First-principles data

formula & space group & system & functional & remark & result & experiment \\
\hline
Lu3YO6 & R-3 & - & DFT-HSE06 & - & calculated lowest direct band-gap energy E_dir 5.473 eV & - \\
Ag4Bi & C2/m & - & DFT-HSE06 & without LO-TO splitting & maximum zone-center phonon frequency (no LO-TO splitting) 120 1/cm & - \\
HfZrPdS6 & P1 & +2% biaxial strain in the (010) plane & r²SCAN+D3(BJ) & - & cell volume per atom 20 Å³ per atom & - \\
ScPd5As & P4/mmm & - & SCAN+rVV10 & - & cell volume per atom 16 Å³ per atom & - \\
TiO2 & P4_2/mnm & keeping the SnO2 lattice & DFT-PBEsol & - & calculated band gap 1.5 eV & unstrained TiO2 (rutile, P42/mnm): band gap = 3.05 eV (approximate) \\
PdAlCl6 & P-1 & - & GAM & doubtful: it includes the strain energy of another functional's geometry & E_f -0.6 eV per atom & - \\
CsRbPdSi2 & P3m1 & - & DFT-HSE06 & - & cell volume per atom 44 Å³ per atom & - \\
ordered Sn0.25Ge0.25Si0.5O2 & Pm & keeping the TiGeSi2O8 lattice & evGW0@PBEsol & - & calculated band gap 5.6 eV & - \\
ordered Na0.8Cs0.2H & R-3m & - & DFT-r2SCAN & - & hole effective mass (harmonic mean over directions) 1.491 m0 & - \\
In5Ga2P6As & R3m & - & DFT-r2SCAN & - & hole effective mass (harmonic mean over directions) 0.219 m0 & - \\
VSe & P6_3/mmc & +1% isotropic strain within the (0001) plane & DFT-PBEsol & not the ground state & magnetization M 1.0 Bohr magnetons per atom & - \\
La4Al2O & I4/mmm & - & DFT-HSE06 & - & bulk elastic modulus 56 GPa & - \\
W2Ir3Co3 & Pm & - & DFT-PBEsol & - & E_f -0.2 eV per atom & - \\
PdPt4 & C2/m & +1% [010] uniaxial strain & DFT-r2SCAN & - & d_max from Pd to its first coordination shell 2.808 Å; strain averaged over the two transverse directions -0.408 % & - \\
C14H8S6 & P2_1/c & - & PET-OMat-S+D3(BJ) (machine-learned potential) & - & minimum optical phonon frequency ω_min at the Γ point (imaginary modes negative) 13.11 1/cm & - \\
LiCoN & Pmn21 & +4.5% biaxial strain in the (010) plane & TPSS & - & spectral reflectance at 589 nm 60.59 %; refractive index at a wavelength of 589 nm 2.740; extinction coefficient k at 589 nm 3.718; refractive index at a wavelength of 193 nm 1.406; extinction coefficient k at 193 nm 1.695 & - \\